Calculated properties

[HISS] O vacancy near the o-HfO₂(100)/a-SiO₂ interface, 5.7 Å into orthorhombic HfO₂ from interface 2, site bonded to 3 Hf (remark: one site in one model; a nearby site is lower; a lower state of another sort isn't counted; the same calculation in HSE06 missed its lab check): (+2/+1) charge transition level above the VBM of orthorhombic HfO₂ = 4.29 eV